Computed values

Q: What does B2GP-PLYP-D3(BJ)//ωB97X-D3(BJ) give for the gas-phase dissociative electron attachment e⁻ + SnHEt → SnEt⁻ + H (remark: not checked against measurements)?
A: The thermochemical threshold Eth(0 K) is 1.63 eV.

Q: What does ωB97M-V//ωB97X-D3(BJ) give for the gas-phase dissociative ionization e⁻ + Si(tBu)F3 → Si(tBu)F2⁺ + F + 2 e⁻ (remark: not checked against measurements)?
A: The thermochemical threshold Eth(0 K) is 14.20 eV.

Q: What does ωB97M-V//ωB97X-D3(BJ) give for the gas-phase electron-impact dissociative ionization e + SnClBr → SnCl⁺ + Br + 2e (remark: not checked against measurements)?
A: The thermochemical threshold Eth(0 K) is 10.43 eV.

Q: What does r2SCAN-D4//ωB97X-D3(BJ) give for the gas-phase dissociative ionization e⁻ + Zn(OtBu)2 → Zn(OtBu)⁺ + OtBu + 2 e⁻ (remark: not checked against measurements)?
A: The thermochemical threshold Eth(0 K) is 11.55 eV.

Task: estimate the CCSD(T)//ωB97X-D3(BJ) result for the gas-phase dissociative ionization e⁻ + 1-C6H12 → nPr + allyl⁺ + 2 e⁻ (parent molecule: 1-hexene, allyl: allyl radical).
Answer: thermochemical threshold Eth(0 K) 11.26 eV

Q: What does r2SCAN-D4//ωB97X-D3(BJ) give for the gas-phase dissociative ionization e⁻ + SiMe3(O2CH) → SiMe2(O2CH)⁺ + CH3 + 2 e⁻ (remark: not checked against measurements)?
A: The thermochemical threshold Eth(0 K) is 9.46 eV.

Q: What does r2SCAN-D4//ωB97X-D3(BJ) give for dissociative electron capture by gaseous GeCl(OH) to give Ge(OH) + Cl⁻ (remark: not checked against measurements)?
A: The thermochemical threshold Eth(0 K) is 0.76 eV.

Q: What does B2GP-PLYP-D3(BJ)//ωB97X-D3(BJ) give for the gas-phase dissociative electron attachment e⁻ + nOctSH → CH3CH2CH2CH2CH2CH2CH2CHSH⁻ + H (parent molecule: 1-octanethiol) (remark: not checked against measurements)?
A: The thermochemical threshold Eth(0 K) is 3.31 eV.